CsPHSe3 (space group C2/m) by r2SCAN+rVV10 → ΔEf -0.57 eV/atom
Cs2NaFeF6 (space group Fm-3m) by r2SCAN+U → rms atomic displacement of cesium per Cartesian direction at 298 K 0.112 Å, rms atomic displacement of sodium per Cartesian direction at 298 K 0.130 Å, rms atomic displacement of iron per Cartesian direction at 298 K 0.092 Å, rms atomic displacement of fluorine per Cartesian direction at 298 K 0.120 Å
Mg6Sn2Si (space group Immm) by HSE → ε_inf 14.9, refractive index n 3.85, optical birefringence 0.022, reflectance R (hν < Eg) 0.346, αe 42.7 Å³ per formula unit
MgZnS2 (space group I-42d), at T = 300 K by r²SCAN → lattice thermal conductivity 15 W m-1 K-1, kL (no isotope scattering) 15 W m-1 K-1, phonon thermal conductivity κph in grains of size 100 nm 6.1 W m-1 K-1, lattice heat diffusivity 8.5 mm²/s, heat capacity at constant volume (Cv) 1.74 MJ/(m³ K), anharmonic phonon line width in % of frequency (heat-capacity-weighted average) 1.0
Ca6Ge2O (space group Fm-3m), electrons by r2SCAN with spin–orbit coupling (remark: The undoped crystal's own electrons and holes change the coefficient by 10 μV/K or more up to 10¹⁸ per cm³ at 600 K and up to 10¹⁹ at 900 K, and the second set's often at heavier doping and lower temperature too. Those values hang on the gap, and on giving electrons and holes the same relaxation time. r2SCAN usually makes a gap too narrow. HSE06 gives these bands a gap of 0.79 eV) → thermopower at 300 K for a doping level of 1e+18 cm⁻³ -369 μV/K, thermopower at 300 K for a doping level of 1e+19 cm⁻³ -184 μV/K, thermopower at 300 K for a doping level of 1e+20 cm⁻³ -57 μV/K, thermopower at 300 K for a doping level of 1e+21 cm⁻³ -27 μV/K
Mg2PdO4 (space group Imma) by r2SCAN with spin–orbit coupling (remark: The undoped crystal's own electrons and holes change the coefficient by 10 μV/K or more up to 10¹⁹ per cm³ at 900 K, and the second set's often at heavier doping and lower temperature too. Those values hang on the gap, and on giving electrons and holes the same relaxation time. r2SCAN usually makes a gap too narrow. HSE06 gives these bands a gap of 2.47 eV) → intrinsic Seebeck coefficient at 600 K with DOS scattering -503 μV/K, intrinsic Seebeck coefficient at 900 K with DOS scattering -324 μV/K
strontium metatantalate (space group P4/mmm) by r²SCAN → linear strain along a (%) per 1% increase in volume 0.34, linear strain along c (%) per 1% increase in volume 0.32
V3S4 (space group C2/m), at 300 K by r²SCAN → lattice thermal conductivity 12 W m-1 K-1, kL (no isotope scattering) 12 W m-1 K-1, phonon thermal conductivity κph in grains of size 100 nm 7.5 W m-1 K-1, lattice heat diffusivity 5.7 mm²/s, heat capacity at constant volume (Cv) 2.19 MJ/(m³ K), anharmonic phonon line width in % of frequency (heat-capacity-weighted average) 0.68
thallium monobromide (space group Cmcm) by r2SCAN+rVV10 → average on-site force constant of Tl 27 N/m, average on-site force constant of Br 29 N/m
RbCrCl3 (space group C2/c) by r2SCAN+U+rVV10 → root mean square displacement (RMSD) of Cl along the crystallographic a axis at 298 K 0.151 Å, rms displacement of Cl along the b axis at 298 K 0.155 Å, root-mean-square displacement of chlorine along the c axis at 298 K 0.159 Å
AlVO3 (space group P2_1/m), at T = 600 K by r2SCAN+U → κph ∥ a 9.5 W m-1 K-1, b-axis lattice thermal conductivity 14 W m-1 K-1, c-axis phonon thermal conductivity kph 9.7 W m-1 K-1
zinc-blende indium monophosphide, conduction electrons by PBEsol on HSE06 bands → carrier drift mobility (300 K) 4900 cm2/V·s, 300 K thermoelectric weighted mobility (μW) 130 cm2/V·s, diffusivity D (T = 300 K) 130 cm²/s, transport lifetime τtr at 300 K 270 fs, percent of resistivity from LA and TA phonons (rounded to the nearest 5%) 0.00, 300 K effective mass for conductivity calculations 0.095 m_0
Zn3BeTe4 (space group P-43m), holes by r2SCAN with spin–orbit coupling → thermopower at 900 K for a doping level of 1e+18 cm⁻³ 616 μV/K, thermopower at 900 K for a doping level of 1e+19 cm⁻³ 419 μV/K, thermopower at 900 K for a doping level of 1e+20 cm⁻³ 229 μV/K, thermopower at 900 K for a doping level of 1e+21 cm⁻³ 89 μV/K
silver potassium carbonate (space group Ibca) by r²SCAN → maximum phonon wavenumber 1559 cm^-1, frequency of the uppermost LO branch as q → 0 1559 cm^-1, average phonon frequency 452 cm^-1, Debye temperature ΘD based on the mean phonon frequency ⟨ω⟩ 867 K, maximum phonon gap width Δω_max 299 cm^-1, zero-point energy correction 84.0 meV per atom
MgZnNiF6 (space group P-31c) by r2SCAN+U → maximum phonon wavenumber 559 cm^-1, frequency of the uppermost LO branch as q → 0 559 cm^-1, average phonon frequency 293 cm^-1, Debye temperature ΘD based on the mean phonon frequency ⟨ω⟩ 562 K, maximum phonon gap width Δω_max 0 cm^-1, zero-point energy correction 54.4 meV per atom
Ho2O3 (space group Ia-3), at 600 K by r²SCAN → lattice thermal conductivity 6.5 W m-1 K-1, kL (no isotope scattering) 6.5 W m-1 K-1, phonon thermal conductivity κph in grains of size 100 nm 4.1 W m-1 K-1, lattice heat diffusivity 2.4 mm²/s, heat capacity at constant volume (Cv) 2.68 MJ/(m³ K), anharmonic phonon line width in % of frequency (heat-capacity-weighted average) 2.9
CoPd2Te2 (space group Ibam) by r²SCAN → average on-site force constant of Co 173 N/m, average on-site force constant of Pd 74 N/m, average on-site force constant of Te 150 N/m
CaMgAu5 (space group I-4m2) by PBEsol with spin–orbit coupling → a-axis resistivity at 300 K 16 uOhm cm, electrical resistivity along the c axis at 300 K 22 uOhm cm
indium sesquitelluride (space group I4_1md), p-type carriers by HSE06 with spin–orbit coupling → thermopower at 900 K for a doping level of 1e+18 cm⁻³ 594 μV/K, thermopower at 900 K for a doping level of 1e+19 cm⁻³ 398 μV/K, thermopower at 900 K for a doping level of 1e+20 cm⁻³ 221 μV/K, thermopower at 900 K for a doping level of 1e+21 cm⁻³ 90 μV/K
Sr5Au2O8 (space group I4/mmm), at T = 600 K by r²SCAN → lattice thermal conductivity 2.5 W m-1 K-1, kL (no isotope scattering) 2.5 W m-1 K-1, phonon thermal conductivity κph in grains of size 100 nm 2.1 W m-1 K-1, lattice heat diffusivity 0.94 mm²/s, heat capacity at constant volume (Cv) 2.63 MJ/(m³ K), anharmonic phonon line width in % of frequency (heat-capacity-weighted average) 5.6
LaBiS3 (space group P2_1/m) by r2SCAN+rVV10 → closest Bi–S contact distance 2.72 Å, closest La–S contact distance 2.86 Å
ZnRuSbO6 (space group P4_2nm), at T = 300 K by r²SCAN → median phonon mean free path for heat conduction 57 nm, median group velocity of heat-carrying phonons 3.5 km s⁻¹, median relaxation time τ of the heat carriers 14 ps
Mg2FeAsO6 (space group R3), at T = 600 K by r2SCAN+U → lattice thermal conductivity κL of an individual 100 nm crystallite along the a axis 4.5 W m-1 K-1, κL ∥ b (within one 100 nm grain) 4.5 W m-1 K-1, lattice thermal conductivity along the c axis within a single 100 nm grain 4.1 W m-1 K-1
MgCrSF5 (space group P-1) by r2SCAN+U → calculated Eg (direct) 1.23 eV